First-principles data

Calculations on the (001) surface plane of Al2O3 [P21/c] (5.0 Å film) with BLYP (remark: doubtful: it includes the strain energy of another functional's geometry) yield a surface energy per unit area of 0.80 J/m². Experiment gives Al2O3 (phase not stated) a mean surface energy of 0.905 J/m² (face).